First-principles data

- monoclinic Pt-Ag compound Pt₃Ag (C2/m): HSE06 theoretical E_g 0.00 eV
- K3ScNb2O8 (P-3m1), on the lattice of K3LuNb2O8: HSE06 theoretical E_g 5.61 eV
- Sc2ZrPt3 (Immm): HSE06 theoretical E_g 0.00 eV
- scheelite ZrGeO₄: HSE06 theoretical E_g 5.78 eV
- orthorhombic C1 Ge2 Pb1 Si2 (Imm2): rev-vdW-DF2 theoretical E_g 0.00 eV
- CuLi (Pm-3m), on the lattice of PdLi: HSE12s+SOC theoretical E_g 0.00 eV
- rhombohedral Ni-Pt-Ag-Bi compound Ni₂PtAg₃Bi₆ (R3̄): r2SCAN theoretical E_g 0.00 eV
- monoclinic Bi2 Ca1 O2 S2 (Cm): LDA theoretical E_g 0.61 eV